DFT results

α-cristobalite SiO2(101) with a surface NH2 density of 4.9 nm⁻², band of the N-H stretch of NH bonded to Hf and Si (one mode per cell) at the reacting site after the step N-H* + Hf(NEtMe)4 → N-Hf(NEtMe)3* + HNEtMe, 1.6 nm² cell
functional: r²SCAN+rVV10
remark: not checked against measurements; one of several forms of this termination; the product may have lower forms
per-cell infrared absorption intensity for light polarized normal to the surface: 1.4 km/mol